Simulation summary

Pb(SeH)I in P63mc was studied in r²SCAN+rVV10, where its atomic volume equals 30.8 Å3/atom.